Computed values

[HSE06+D3] SiI3At (Pmn21), at 2 GPa: average volume per atom = 38.2 A^3/atom